## Sr₅Mg, (10-10) thin film, approximately 12 Å in thickness, {11-20}-oriented in the parent hexagonal frame, calcium in place of the outermost strontium
DFT-LDA results
theoretical E_gap: 0.0 eV

## InAlPSb (P21/m), (010) surface, 9.9 Å film
HSE12+SOC results
WF: 4.5 eV

## V₁₂CuGe₃ (Pmmm, no. 47), neutral vanadium vacancy (Vac_V) (site 5 of 5), 32-atom simulation cell, with respect to the elemental phases
r2SCAN meta-GGA results
ΔEf: 2.1 eV

## HfZr2Tl6Ga3 (Fmmm)
DFT (PBEsol) results
E_form: -0.1 eV atom⁻¹

## Au₅InGe (P4/mmm, no. 123), neutral In vacancy (V_In), 28-atom simulation cell, with respect to the elemental phases
PET-OMat-S (machine-learned potential) results
ΔEf: 0.8 eV

## AgFeO₂(001) surface (C2/c, no. 15), 9.9 Å slab
HISS results
remark: doubtful: the run may have ended in a false, metastable or unconverged electronic or spin state
magnetic moment: 0.5 μ_B/atom

## MgCdRh8Zn4Ge2 (I4/mmm)
PET-OMat-S (machine-learned potential) results
E_form: -0.5 eV atom⁻¹

## YbRh₆P₄ (P3, no. 143), Se dopant on a P site (Se_P) (9-fold site), 1 out of 12
DFT (PBEsol) results
substitution energy E_sub: 2.3 eV

## Ag3Cl5 (C2/m)
TM results
theoretical E_gap: 0.0 eV

## CrRuIrGa(110) surface (F-43m, no. 216), 4.2 Å slab
r2SCAN meta-GGA results
remark: not the ground state; doubtful
magnetic moment: 0.4 μ_B/atom

## Rb2MnHgCl6 (Fm-3m), (100) surface, 10.8 Å film
r2SCAN meta-GGA results
remark: not the ground state
theoretical E_gap: 0.8 eV

## ScIn2AlO6 (C2/m), As substituting for O (3-fold site), 1 in 24
TM results
remark: doubtful: it includes the strain energy of another functional's geometry
substitution energy E_sub: 6.3 eV

## HfNb₂Te₆ (C2/m, no. 12), ultrathin sheet, 1-layer-thick film
r²SCAN+D3(BJ) results
average distance from each atom to its closest neighbor: 2.807 angstrom
vertical height h between the lowest and highest atoms: 3.763 angstrom
unit cell dimension a: 3.757 angstrom
length of lattice vector b: 19.66 angstrom

## CaAuZn₂Ge (I4mm, no. 107), neutral Zn vacancy (V_Zn), 25-atom simulation cell, with respect to the elemental phases
PET-MAD-S 1.6 (machine-learned potential) results
ΔEf: 1.2 eV

## TiTaMoRu (F-43m, no. 216), Bi dopant on a Ta site (Bi_Ta), 1 out of 8
SCAN+rVV10 results
average DOS within approximately ±0.4 eV of the Fermi level: 0.717 states/eV per atom

## CdHgTe2 (I-42d), (110) surface, 9.2 Å film
HSE06 hybrid DFT results
CBM depth below vacuum: 3.9 eV

## CdGaSbSe (R3m), (11-20) surface, 19.4 Å film
HISS+SOC results
theoretical minimum direct band gap: 1.473 eV

## CaFe₂Al₃ (Cmcm, no. 63), neutral Al vacancy (V_Al) (7-fold site), simulation box of 24 atoms
HSE06 hybrid DFT results
average DOS within approximately ±0.4 eV of the Fermi level: 0.326 states/eV per atom
near-EF spin polarization: -4.47 %
net magnetic moment of the simulation cell (spin only): 19.46 Bohr magnetons
largest atomic spin magnetic moment: 2.796 Bohr magnetons

## SrAlVO₅ (C2/c, no. 15), neutral O vacancy (Vac_O) (3-fold site), simulation box of 32 atoms
r²SCAN+D3(BJ) results
net magnetic moment of the simulation cell (spin only): 2 Bohr magnetons
largest atomic spin magnetic moment: 0.766 Bohr magnetons

## ZrTiSn₂Se₈ (P3m1, no. 156), neutral Sn vacancy (V_Sn) (site 2 of 2), simulation box of 48 atoms
r²SCAN+D3(BJ)-ATM results
remark: doubtful: the moment doesn't fit the electron count, so bands are partly filled on this k-mesh
net magnetic moment of the simulation cell (spin only): 3.779 Bohr magnetons
largest atomic spin magnetic moment: 0.477 Bohr magnetons

## Ca₃PBrCl₂ (P4/mmm, no. 123)
LAK results
E_form: -2.3 eV atom⁻¹

## CsRbTe₃ (Cmc2₁, no. 36)
HSE06 hybrid DFT results
mean atomic volume: 45 Å^3/atom

## WRh₃ (P6₃/mmc, no. 194), Mg dopant on a W site (Mg_W), 1 out of 6
vdW-DF2 results
remark: doubtful: it includes the strain energy of another functional's geometry
substitution energy E_sub: -0.9 eV

## SrLa₂(10-10) surface (P-3m1, no. 164), 6.6 Å slab
r2SCAN meta-GGA results
average distance from each atom to its closest neighbor: 3.620 angstrom
film thickness measured between the outermost atomic centers: 5.274 angstrom
separation of the closest pair of atoms: 3.478 angstrom